[HSE06 on r²SCAN geometries] underdense amorphous InGaZnO₄ of density 5.53 g/cm³, O atom (bonded to 1 Ga and 3 Zn at 1.84 to 2.21 Å), undefected host, quenched structure no. 5 (remark: such values missed their lab check; a learned potential made the glass): NQCC C_Q for ¹⁷O = -4.63 MHz
[LAK on r²SCAN geometries] amorphous indium gallium oxide with an atomic In:Ga ratio of 3:1, O atom (bonded to 2 In and 1 Ga; 3.98 Å from the defect) at an O vacancy (charge 0; the missing O was bonded to 1 In and 2 Ga; nearest metals Ga at 2.0 Å, In at 2.0 Å, Ga at 2.7 Å, Ga at 3.2 Å and In at 3.5 Å) (remark: such values missed their lab check; a learned potential made the glass): NQCC C_Q for ¹⁷O = -4.23 MHz
[HSE06 on r²SCAN geometries] amorphous phase of In-Ga-Zn-O with 1:1:2 cation stoichiometry, O atom (bonded to 1 In and 3 Zn; 3.04 Å from the defect) at an O vacancy holding two H (charge +2; as one H on metal and a hydroxyl; the missing O was bonded to 2 In and 2 Zn; nearest metals Zn at 1.8 Å, In at 2.1 Å, In at 2.4 Å, Zn at 3.0 Å and Ga at 3.4 Å) (remark: such values missed their lab check; a learned potential made the glass; the sign means little, as η is near 1): NQCC C_Q for ¹⁷O = -1.44 MHz
[LAK on r²SCAN geometries] amorphous phase of In-Ga-Zn-O with 1:4:1 cation stoichiometry, O atom (bonded to 3 Ga; 3.70 Å from the defect) at an O vacancy (charge +2; the missing O was bonded to 3 Ga; nearest metals Ga at 2.0 Å, Ga at 2.1 Å, Ga at 2.2 Å, Ga at 2.9 Å and Ga at 3.5 Å) (remark: such values missed their lab check; a learned potential made the glass; includes a lasting rearrangement of the glass): NQCC C_Q for ¹⁷O = 3.15 MHz
[HSE06 on r²SCAN geometries] non-crystalline In₂O₃, O atom (bonded to 4 In; 3.20 Å from the defect) at an O vacancy (charge 0; the missing O was bonded to 3 In; nearest metals In at 1.5 Å, In at 2.0 Å, In at 2.3 Å, In at 3.4 Å and In at 3.6 Å) (remark: such values missed their lab check; a learned potential made the glass; it may ionize in a larger cell): NQCC C_Q for ¹⁷O = 1.40 MHz
[r2SCAN meta-GGA] amorphous phase of In-Ga-Zn-O with 4:2:3 cation stoichiometry, O atom (bonded to 1 Ga and 3 Zn; 3.46 Å from the defect) at an O vacancy (charge +2; the missing O was bonded to 1 In, 1 Ga and 1 Zn; nearest metals Zn at 2.0 Å, Ga at 2.5 Å, In at 2.5 Å, Zn at 3.2 Å and Ga at 3.6 Å) (remark: such values missed their lab check; a learned potential made the glass; the sign means little, as η is near 1): NQCC C_Q for ¹⁷O = 3.12 MHz, EFG tensor asymmetry = 0.97
[HSE06 on r²SCAN geometries] amorphous phase of In-Ga-Zn-O with 5:1:3 cation stoichiometry, O atom (bonded to 1 In, 1 Ga and 1 Zn; to 1 In, 1 Ga and 2 Zn without the defect; 2.99 Å from the defect) at interstitial H (charge -1; as a hydroxyl; nearest metals Zn at 2.4 Å, Zn at 2.5 Å, In at 2.5 Å, In at 2.9 Å and In at 3.3 Å) (remark: such values missed their lab check; a learned potential made the glass; it may ionize in a larger cell; metals trap two of the electrons, and in HSE06 such forms are almost never as stable as charge +1; includes a lasting rearrangement of the glass): NQCC C_Q for ¹⁷O = 6.16 MHz
[HSE06 on r²SCAN geometries] amorphous phase of In-Ga-Zn-O with 1:3:2 cation stoichiometry, O atom (bonded to 2 In and 2 Ga; 3.56 Å from the defect) at interstitial H (charge +1; as a hydroxyl; nearest metals Ga at 2.5 Å, Zn at 2.7 Å, In at 2.8 Å, Ga at 3.4 Å and Ga at 3.4 Å) (remark: such values missed their lab check; a learned potential made the glass): NQCC C_Q for ¹⁷O = -2.46 MHz
[r²SCAN with semicore states] amorphous Ga2O3, O atom (bonded to 3 Ga at 1.84 to 2.00 Å), defect-free, quenched sample 4 (remark: such values missed their lab check; a learned potential made the glass): NQCC C_Q for ¹⁷O = 5.46 MHz
[LAK on r²SCAN geometries] amorphous In-Ga-Zn oxide (In:Ga:Zn = 1:2:1), O atom (bonded to 2 In and 1 Ga; 2.74 Å from the defect) at interstitial H (charge -1; as H on metal; nearest metals In at 1.8 Å, Ga at 2.2 Å, Ga at 2.7 Å, Zn at 3.1 Å and In at 3.1 Å) (remark: such values missed their lab check; a learned potential made the glass; usually not the lowest form at this charge; the sign means little, as η is near 1): NQCC C_Q for ¹⁷O = -4.29 MHz
[r²SCAN with semicore states] amorphous In-Ga-Zn oxide (In:Ga:Zn = 3:1:2), O atom (bonded to 2 In and 2 Zn at 1.96 to 2.22 Å), defect-free, quenched sample 4 (remark: such values missed their lab check; a learned potential made the glass): NQCC C_Q for ¹⁷O = -1.27 MHz
[LAK on r²SCAN geometries] amorphous In-Ga-Zn oxide (In:Ga:Zn = 2:2:1), O atom (bonded to 2 In and 1 Ga; 2.75 Å from the defect) at interstitial H (charge -1; as a hydroxyl; nearest metals Ga at 2.4 Å, In at 2.6 Å, In at 2.7 Å, In at 3.2 Å and In at 3.2 Å) (remark: such values missed their lab check; a learned potential made the glass; metals trap two of the electrons, and in HSE06 such forms are almost never as stable as charge +1; includes a lasting rearrangement of the glass): NQCC C_Q for ¹⁷O = 3.91 MHz
[LAK on r²SCAN geometries] amorphous phase of In-Ga-Zn-O with 1:1:4 cation stoichiometry, O atom (bonded to 1 In, 1 Ga and 1 Zn; 2.85 Å from the defect) at an O vacancy holding two H (charge 0; as two H on metals; the missing O was bonded to 1 In and 3 Zn; nearest metals Zn at 1.9 Å, Zn at 2.1 Å, Zn at 2.3 Å, In at 2.6 Å and Zn at 3.1 Å) (remark: such values missed their lab check; a learned potential made the glass): NQCC C_Q for ¹⁷O = 4.00 MHz